Simulation summary

Experiment gives unstrained CrN (orthorhombic, Pnma) an ordered moment of 2.4 μB (for Cr). Calculations on CrN [I4/mmm] (+2% biaxial strain in the (110) plane) with hybrid DFT (HSE06) yield a max. atomic spin moment ms of 2.756 μB.

With MS-B86bl, we obtain for CrMn₂Ni [Fm3̄m] (remark: doubtful) an electronic DOS in a window of about ±0.2 eV centered on the Fermi energy of 0.684 states/eV per atom, a Fermi-surface average of vF of 3.262 10⁵ m/s, a spin polarisation near the Fermi level of -4.87 % and a max. atomic spin moment ms of 3.621 μB.

Calculations on VFeGa [I4mm] with DFT (r2SCAN) yield a volume of 12.2 Å³/atom.

Calculations on Hf₅C₄As [Immm] with GAM yield an electronic DOS in a window of about ±0.2 eV centered on the Fermi energy of 0.195 states/eV per atom.

With hybrid DFT (HSE06), we obtain for Be₂Si₂P₃As [Fmm2] (P1 order with 67% unlike pairs) a mass density of 2.952 g/cc and a mean nearest-neighbor separation of 2.189 Å.

With DFT (PBEsol), we obtain for Sr₃MoO₆ [P2₁/c] (-1% biaxial strain in the (100) plane) (remark: doubtful) a hole effective mass (harmonic mean over directions) of 3.469 m₀.

With WC, we obtain for TaNb₂N₃ [Immm] (at 1.5 GPa) an electronic DOS in a window of about ±0.2 eV centered on the Fermi energy of 0.462 states/eV per atom.

With SevenNet-l3i5 (machine-learned potential), we obtain for Nb₆NiPt [Pm3̄] a lowest optical phonon frequency at Γ (imaginary shown as negative) of 77.30 cm^-1.

Calculations on TiNb₂CoCu₆ [P4mm] with DFT (r2SCAN) (remark: doubtful) yield a lattice parameter c of 15.29 Å.

With DFT (LDA), we obtain for MnBAsO [Pmc21] a max. atomic spin moment ms of 3.488 μB.

With DFT (PBEsol), we obtain for Ru5Rh [C2/m] (+2.4% biaxial strain in the (001) plane, other dimensions held) a computed energy band gap of 0.00 eV.

With DFT (PBEsol), we obtain for Ni₃Ga [I4/mmm] (-0.75% uniaxial strain along [110]) a volume of 11.0 Å³/atom.